At the DFT (PBEsol) level, a Rb substitutional on Cs in FeNaCs2Br6 (I4/mmm) (1/6 substitution) (remark: not the ground state) shows a net spin magnetisation per cell of 15 Bohr magnetons and a largest atomic spin magnetic moment of 3.839 Bohr magnetons.

According to DFT (PBEsol), the (0001) surface of TiCo3 (P63/mmc) (6.2 Å film) has a mean nearest-neighbour distance of 2.474 Å, a distance between the top and bottom atomic planes of the slab of 4.035 Å and a minimum distance between any two atoms of 2.470 Å.

At the MS-B86bl level, a Mg substitutional on In in In4NiPd (Fmmm) (1/16 substitution) shows a N(E) within ~0.4 eV of EF of 0.436 states/eV per atom.

According to DFT (LDA), A15 Mo3Si (Pm-3n) has a N(E) within ~0.4 eV of EF of 0.477 states/eV per atom.

At the MACE-MPA-0 (machine-learned potential) level, Co3Ru5Ge2Si6 (P4mm) shows a bulk modulus K of 267 GPa.

At the PET-OMAD-S (machine-learned potential) level, SrPtAuAl5 (Imm2) shows a formation energy per atom of -0.6 eV atom⁻¹.

According to DFT (PBEsol), a neutral missing La atom in ZnPt4La (F-43m) (periodic cell with 24 atoms) has a N(E) within ~0.4 eV of EF of 0.643 states/eV per atom.

At the HSE12s level, a (11-20)-oriented AlCdSbSe surface (R3m) (d_slab = 19.5 Å) shows a computed minimum direct band gap of 1.603 eV.

At the DFT (LDA) level, Nb2Ta2SeS11 (Pm) shows a N(E) within ~0.4 eV of EF of 0.199 states/eV per atom.

According to DFT (r2SCAN), a (100)-oriented Ga5Co2Hf surface (I4/mmm) (d_slab = 9.8 Å) has a computed bandgap energy of 0.0 eV.

At the hybrid DFT (HSE06) level, PtIr2Co3Ti2 (C2/m) shows a N(E) within ~0.4 eV of EF of 0.351 states/eV per atom, a G_VRH of 168.6 GPa, a Young's modulus E in the Hill approximation of 418.2 GPa, a polycrystalline Poisson's ratio ν (Hill average) of 0.240, a vL (polycrystal) of 6.004 km s⁻¹ and a polycrystalline transverse sound velocity of 3.509 km s⁻¹.

According to hybrid DFT (HSE06), SnGe5Si2 (Pm) has a computed width of the largest electronic gap close to EF of 0.227 eV and a computed occupied-unoccupied gap of 0.227 eV.

At the hybrid DFT (HSE06) level, a (10-10)-oriented PtLa2As2 surface (P63/mmc) (d_slab = 3.8 Å) shows a computed bandgap energy of 0.5 eV.

At the DFT (r2SCAN) level, a W substitutional on Nb (site 5 of 7) in Nb7HfC6Si2 (P3m1) (3.57% W-doped) (remark: doubtful: a reported test of magnetic order or of stability may not show what is said of it) shows a N(E) within ~0.4 eV of EF of 0.371 states/eV per atom.

At the DFT (r2SCAN) level, a Ta substitutional on Ti (site 2 of 2) in InTi4C2P (P-6m2) (1/16 substitution) shows a N(E) within ~0.4 eV of EF of 0.421 states/eV per atom.

At the DFT (PBEsol) level, FeMn2Si (I4/mmm) (remark: doubtful) shows a lattice parameter along the a axis of 3.902 Å and a unit-cell parameter c of 11.20 Å.

At the hybrid DFT (HSE06) level, K substituting for Ba (site 2 of 2) in BaSb (P-62m) (1 in 18) (remark: doubtful: it includes the strain energy of another functional's geometry) shows a substitutional energy of 2.1 eV.

According to DFT (r2SCAN), the neutral O interstitial in Au2LaGe2 (P4/nmm) (periodic cell with 40 atoms) has a N(E) within ~0.4 eV of EF of 0.325 states/eV per atom.

According to r2SCAN+SOC, a (001)-oriented InAg8 surface (I4/mmm) (d_slab = 4.1 Å) (remark: doubtful) has a N(E) within ~0.2 eV of EF of 0.361 states/eV per atom.

According to r2SCAN+rVV10, a neutral missing Sb atom in Au2GeSb (R-3m) (supercell size: 28 atoms, reference: pure elements) (remark: doubtful: the cell's symmetry or starting geometry may have kept it from a lower structure) has a ΔEf of 1.2 eV.

At the DFT (LDA) level, a (110) thin film of AuPtFe2 (film thickness ~8 Å) shows a workfunction of 5.3 eV.

At the HISS level, Al6NiRh3Co2 (Immm) shows a computed bandgap energy of 0.0 eV.

At the DFT (r2SCAN) level, a S substitutional on I in MgRb2Cl2I2 (I4/mmm) (1/10 substitution) shows a net spin magnetisation per cell of 1 Bohr magnetons.

According to PET-MAD-S 1.6 (machine-learned potential), AuAl (I4/mcm) has a V/N of 23 Å^3/atom.